DFT results

1. ordered Sc0.25Ga0.25Al0.5N [Cm]: DFT-PBEsol transverse wave speed c_T in a polycrystalline solid 4.433 km s⁻¹, elastic-constant Debye temperature T_D 651.7 K
2. GaPS2TeSe [P1]: DFT-PBEsol transverse wave speed c_T in a polycrystalline solid 1.833 km s⁻¹, elastic-constant Debye temperature T_D 205.8 K